Simulation summary

GeSSe [P1, No. 1] by PBE+D3(BJ) (remark: doubtful: it includes the strain energy of another functional's geometry) => energy relative to the I212121 order 0.331 meV/atom